Calculations on magnesium-doped ZrO₂ in the polar Pca2_1 phase, Mg on 6.25% of cation sites with compensating V_O on 3.12% of O sites ((111) film, 0% biaxial strain, Zr₃₀Mg₂O₆₂ SQS cell, homogeneous polarization switching via the tetragonal phase) with r2SCAN+rVV10 (remark: the tetragonal structure is distorted) yield a mean travel of the anions relative to the cations of 0.481 Å and an effective charge of an anion over its travel of -1.98 e.
With r2SCAN+rVV10, we obtain for layer-doped Pca21 ZrO₂ (Al cation fraction 6.25%, adjacent cation planes parallel to the ab plane filled in succession, charge compensated by vacancies on 1.56% of the O sublattice) (polar–spacer layer exchange pathway, uniform ferroelectric switching in a Zr₃₀Al₂O₆₃ supercell at zero stress) a mean travel of the anions relative to the cations of 0.471 Å and an effective charge of an anion over its travel of -1.95 e.
With r2SCAN+rVV10, we obtain for polar orthorhombic (Pca21) ZrO2 with Sc on 6.25% of the cation sites and H on 3.12% of the anion sites (stress-free, one quasi-random Zr30Sc2O62H2 cell, uniform polarization reversal with the polar and spacer layers swapping roles) a mean travel of the anions relative to the cations of 0.567 Å and an effective charge of an anion over its travel of -1.94 e.
With r2SCAN+rVV10, we obtain for vacancy-compensated, anion-doped Pca2₁ Hf₀.₅Zr₀.₅O₂ with N on 3.12% of anion sites and 1.56% of O sites empty ((111) thin film, in-plane biaxial strain 0%, one Hf₁₆Zr₁₆O₆₁N₂ quasirandom supercell, homogeneous ferroelectric switching along the Pbcm path in which O²⁻ penetrates the cation planes) a mean travel of the anions relative to the cations of 0.709 Å and an effective charge of an anion over its travel of -2.02 e.
With r2SCAN+rVV10, we obtain for cation-codoped polar orthorhombic HfO₂ containing Ba (6.25% of cation sites) and W (6.25% of cation sites) (stress-free cell, one SQS of composition Hf₂₈Ba₂W₂O₆₄, uniform +P to -P reversal, polar ↔ spacer layers) a mean travel of the anions relative to the cations of 0.559 Å and an effective charge of an anion over its travel of -1.96 e.
Calculations on scandium-doped HfO₂ in the polar Pca2_1 phase, Sc on 12.5% of cation sites with compensating V_O on 3.12% of O sites ((111) film, +2% biaxial strain, Hf₂₈Sc₄O₆₂ SQS cell, homogeneous polarization switching via the tetragonal phase) with r2SCAN+rVV10 (remark: the tetragonal structure is distorted) yield a mean travel of the anions relative to the cations of 0.466 Å and an effective charge of an anion over its travel of -1.95 e.
Calculations on wurtzite GaN containing 33.3 at.% lutetium relative to total cations ((0001) film, +3% biaxial strain, Ga₃₂Lu₁₆N₄₈ SQS cell, homogeneous polarization switching via the h-BN-like structure) with r2SCAN+rVV10 yield a mean travel of the anions relative to the cations of 0.988 Å and an effective charge of an anion over its travel of -3.16 e.
Calculations on polar orthorhombic (Pca21) Hf₀.₅Zr₀.₅O₂ with Al on 6.25% of the cation sites and F on 3.12% of the anion sites (stress-free cell, one SQS of composition Hf₁₅Zr₁₅Al₂O₆₂F₂, uniform +P to -P reversal, polar ↔ spacer layers) with r2SCAN+rVV10 yield a mean travel of the anions relative to the cations of 0.485 Å and an effective charge of an anion over its travel of -1.91 e.
Calculations on Ca-Hf co-doped wurtzite GaN with 8.33% Ca and 8.33% Hf on the cation sites ((0001) film, 0% biaxial strain, Ga₄₀Ca₄Hf₄N₄₈ SQS cell, homogeneous polarization switching via the h-BN-like structure) with r2SCAN+rVV10 yield a mean travel of the anions relative to the cations of 1.238 Å and an effective charge of an anion over its travel of -3.00 e.
Calculations on polar orthorhombic (Pca21) HfO2 with Nd on 6.25% of the cation sites and compensating vacancies on 1.56% of the O sites ((001) film at 0% biaxial strain, one quasi-random Hf30Nd2O63 cell, uniform polarization reversal with the polar and spacer layers swapping roles) with r2SCAN+rVV10 yield a mean travel of the anions relative to the cations of 0.531 Å and an effective charge of an anion over its travel of -1.94 e.
Calculations on Mg-Hf co-doped wurtzite GaN with 8.33% Mg and 8.33% Hf on the cation sites ((0001) film, 0% biaxial strain, Ga₄₀Mg₄Hf₄N₄₈ SQS cell, homogeneous polarization switching via the h-BN-like structure) with r2SCAN+rVV10 yield a mean travel of the anions relative to the cations of 1.239 Å and an effective charge of an anion over its travel of -2.99 e.
With r2SCAN+rVV10, we obtain for polar orthorhombic (Pca21) Hf₀.₅Zr₀.₅O₂ with Y on 6.25% of the cation sites and H on 3.12% of the anion sites (stress-free cell, one SQS of composition Hf₁₅Zr₁₅Y₂O₆₂H₂, uniform +P to -P reversal, polar ↔ spacer layers) a mean travel of the anions relative to the cations of 0.556 Å and an effective charge of an anion over its travel of -1.93 e.
With r2SCAN+rVV10, we obtain for wurtzite AlN with Zn on 16.7% of the cation sites and Zr on 16.7% of the cation sites ((0001) film at 0% biaxial strain, one quasi-random Al32Zn8Zr8N48 cell, uniform polarization reversal through the layered hexagonal structure) a mean travel of the anions relative to the cations of 1.138 Å and an effective charge of an anion over its travel of -2.97 e.
Calculations on Ca-Hf co-doped wurtzite AlN with 8.33% Ca and 8.33% Hf on the cation sites ((0001) film, -1% biaxial strain, Al₄₀Ca₄Hf₄N₄₈ SQS cell, homogeneous polarization switching via the h-BN-like structure) with r2SCAN+rVV10 yield a mean travel of the anions relative to the cations of 1.191 Å and an effective charge of an anion over its travel of -2.97 e.
With r2SCAN+rVV10, we obtain for cation-codoped polar orthorhombic HfO₂ containing Y (6.25% of cation sites) and Nb (6.25% of cation sites) (film orientation (001), biaxial strain -2%, one Hf₂₈Y₂Nb₂O₆₄ SQS, switching path: uniform, polar ↔ spacer layer swap) a mean travel of the anions relative to the cations of 0.600 Å and an effective charge of an anion over its travel of -2.03 e.
With r2SCAN+rVV10, we obtain for HfO₂:Sn (Pca2₁, Sn on 6.25% of cation sites) ((001) film, -2% biaxial strain, Hf₃₀Sn₂O₆₄ SQS cell, homogeneous polarization switching via the tetragonal phase) a mean travel of the anions relative to the cations of 0.594 Å and an effective charge of an anion over its travel of -2.01 e.